Simulation summary

2-atom Co cluster on the β-Si3N4(10-10) surface with NH2 and NH groups at 4.5 and 4.5 per nm², respectively, most stable structure located, not reacted with the substrate by r2SCAN+rVV10 (remark: this method missed its lab check; may include a change of the surface itself) -> binding energy per atom against isolated adatoms (positive if bound) 0.71 eV, energy to detach one atom as an isolated adatom 1.41 eV, binding energy per atom against free atoms (positive if bound) 2.08 eV
Zn cluster with 2 atoms on Ag(111), most stable structure located, not reacted with the substrate by RPBE (remark: the same calculation in r2SCAN+rVV10 missed its lab check) -> binding energy per atom against isolated adatoms (positive if bound) 0.04 eV, energy to detach one atom as an isolated adatom 0.08 eV, energy per atom relative to the bulk metal 0.35 eV, binding energy per atom against free atoms (positive if bound) 0.39 eV
Mg cluster with 5 atoms on Rh(111), most stable structure located, not reacted with the substrate by RPBE (remark: the same calculation in r2SCAN+rVV10 missed its lab check; the program warned about an electronic state) -> binding energy per atom against isolated adatoms (positive if bound) 0.00 eV, energy to detach one atom as an isolated adatom 0.01 eV, energy per atom relative to the bulk metal -0.74 eV, binding energy per atom against free atoms (positive if bound) 2.07 eV, energy to split into adsorbed clusters of 3 and 2 atoms -0.04 eV
a 2-atom Mg cluster on bare Si(100), with buckled dimers (p(2×2)), lowest form found, unreacted with the surface by rev-vdW-DF2 (remark: the same calculation in r2SCAN+rVV10 missed its lab check; may include a change of the surface itself; a cluster fell apart in this method) -> binding energy per atom against isolated adatoms (positive if bound) -0.14 eV, energy to detach one atom as an isolated adatom -0.27 eV
Mg cluster with 6 atoms on Ru(0001), most stable structure located, not reacted with the substrate by r2SCAN+rVV10 (remark: this method missed its lab check; the program warned about an electronic state) -> binding energy per atom against isolated adatoms (positive if bound) -0.12 eV, energy to detach one atom as an isolated adatom -0.14 eV, energy per atom relative to the bulk metal -0.76 eV, binding energy per atom against free atoms (positive if bound) 2.58 eV, energy to split into adsorbed clusters of 4 and 2 atoms -0.16 eV, energy to split into adsorbed clusters of 3 and 3 atoms -0.18 eV
Re_3 on clean C54 TiSi2(001), most stable structure located, not reacted with the substrate by r2SCAN+rVV10 (remark: this method missed its lab check; rests on an intact structure that is metastable against reacting with the surface; the flat form may be barely stable, or a saddle; the thin slab distorts; the surface is metastable, as it has a lower form) -> binding energy per atom against isolated adatoms (positive if bound) 0.48 eV, energy to detach one atom as an isolated adatom 0.72 eV, energy per atom relative to the bulk metal 1.87 eV, binding energy per atom against free atoms (positive if bound) 6.09 eV
4-atom Ti cluster on the bare m-HfO2(-111) surface, most stable structure located, not reacted with the substrate by PBEsol (remark: the same calculation in r2SCAN+rVV10 missed its lab check; rests on an intact structure that is metastable against reacting with the surface) -> binding energy per atom against isolated adatoms (positive if bound) 1.27 eV, energy to detach one atom as an isolated adatom 1.62 eV, energy to split into adsorbed clusters of 2 and 2 atoms 2.61 eV
Au_4 cluster supported on a MoTe2 monolayer, most stable structure located, not reacted with the substrate by HSE06+D3(BJ)//r2SCAN+rVV10 (remark: the same calculation in r2SCAN+rVV10 missed its lab check) -> binding energy per atom against isolated adatoms (positive if bound) 0.88 eV, binding energy per atom against free atoms (positive if bound) 2.26 eV, energy to split into adsorbed clusters of 2 and 2 atoms 1.19 eV